SrAuSn in P4/nmm, #129, on the lattice of SrRhSn / HISS / density of states within about 0.2 eV of the Fermi level 0.465 states/eV per atom
TiZr2 in P6/mmm, #191 / DFT-HSE06 / density of states within about 0.2 eV of the Fermi level 0.694 states/eV per atom / mean Fermi velocity 3.218 10⁵ m/s
IrAlCu6 in P4/mmm, #123 / DFT-HSE06 / density of states within about 0.2 eV of the Fermi level 0.214 states/eV per atom
L12 Fe3Pt in Pm-3m, #221, -3% biaxial strain in the (111) plane / DFT-r2SCAN / density of states within about 0.2 eV of the Fermi level 0.737 states/eV per atom / mean Fermi velocity 3.707 10⁵ m/s / spin polarisation near the Fermi level -67.20 % / largest spin moment on one atom 3.042 μB / energy relative to the unstrained cell 11.97 meV/atom / mean in-plane stress, positive in tension -8.249 GPa; vs expt.: unstrained Fe3Pt (ordered fcc, Pm-3m): ordered moment 2.7 μB (for Fe)
La2Cu2GeAl in P-6m2, #187 / vdW-DF / density of states within about 0.2 eV of the Fermi level 0.795 states/eV per atom
Sc4In2C in I4/mmm, on the lattice of Sc4In2O / r²SCAN+rVV10 / density of states within about 0.2 eV of the Fermi level 0.973 states/eV per atom
AgCu2AlS4 in I-42m, #121 / r²SCAN+D3(BJ) / density of states within about 0.2 eV of the Fermi level 0.758 states/eV per atom
HfTaCu in I4mm, #107 / AM05+SOC / density of states within about 0.2 eV of the Fermi level 1.113 states/eV per atom / mean Fermi velocity 3.060 10⁵ m/s